## Cr1 Ru1 Ta2 [Fm-3m]
PBEsol+SOC results
density of states within about 0.2 eV of the Fermi level: 0.297 states/eV per atom
mean Fermi velocity: 3.990 10⁵ m/s

## L10 TiRh, shear strain of +4.5% between the [100] and [001] directions
GW (G0W0@PBE) results
density of states within about 0.2 eV of the Fermi level: 1.046 states/eV per atom
mean Fermi velocity: 3.749 10⁵ m/s

## Cu1 Fe2 Zr3 [Cmmm]
LDA (VWN) results
density of states within about 0.2 eV of the Fermi level: 0.731 states/eV per atom

## ZrTa2Mo2C5 [C2/m], +3% biaxial strain in the (100) plane
PBEsol results
density of states within about 0.2 eV of the Fermi level: 0.252 states/eV per atom
energy relative to the unstrained cell: 34.01 meV/atom
mean in-plane stress, positive in tension: 15.94 GPa

## Co2 Fe2 Pt3 [C2/m]
HSE06 results
remark: doubtful: the cell isn't fully relaxed
density of states within about 0.2 eV of the Fermi level: 0.314 states/eV per atom
spin polarisation near the Fermi level: -28.74 %
largest spin moment on one atom: 3.408 μB

## Ag1 Al2 Cu2 Rh3 [Pmmm]
PBEsol results
density of states within about 0.2 eV of the Fermi level: 0.363 states/eV per atom

## TmBi2O4Cl [P4/mmm]
HSE06 results
density of states within about 0.2 eV of the Fermi level: 0.376 states/eV per atom
spin polarisation near the Fermi level: -100 %
largest spin moment on one atom: 1.944 μB

## manganese monoboride [Cmcm], (010) plane strained biaxially by +1.6%
LDA results
density of states within about 0.2 eV of the Fermi level: 0.456 states/eV per atom
mean Fermi velocity: 2.977 10⁵ m/s
spin polarisation near the Fermi level: 3.97 %

## Ag1 As2 Ca2 Hg1 [P-6m2]
AM05 results
density of states within about 0.2 eV of the Fermi level: 0.247 states/eV per atom

## 6R-TaSe2 [R3m], +1% uniaxial strain along [11-20], other dimensions held
r²SCAN+D3(BJ) results
density of states within about 0.2 eV of the Fermi level: 0.607 states/eV per atom
energy relative to the unstrained cell: 1.109 meV/atom
uniaxial stress, positive in tension: 1.578 GPa

## Ba1 Rh3 Sn2 [P6/mmm], (11-20) plane strained biaxially by -1%
HSE06 results
density of states within about 0.2 eV of the Fermi level: 0.239 states/eV per atom
mean in-plane stress, positive in tension: -2.583 GPa

## Al1 Sn1 Ta4 [I422], fixed Ta4AlGe cell
LDA results
density of states within about 0.2 eV of the Fermi level: 0.650 states/eV per atom

## Co2 La6 Pd1 [P-31m]
PBEsol results
density of states within about 0.2 eV of the Fermi level: 1.099 states/eV per atom
shear modulus (Hill average): 9.93 GPa
Young's modulus (Hill average): 25.82 GPa
elastic constant C11: 41.60 GPa
elastic constant C12: 14.90 GPa
elastic constant C13: 12.04 GPa

## Al5 Bi1 N2 P2 [I-4m2]
LDA results
remark: doubtful
density of states within about 0.2 eV of the Fermi level: 0.277 states/eV per atom

## Cd1 S1 Sn1 [Cmcm], under 1 GPa pressure
OFR2 results
density of states within about 0.2 eV of the Fermi level: 0.256 states/eV per atom

## C4 Cr2 Hf1 Ta1 [R-3m]
HLE17 results
density of states within about 0.2 eV of the Fermi level: 0.327 states/eV per atom
spin polarisation near the Fermi level: 54.35 %
largest spin moment on one atom: 2.697 μB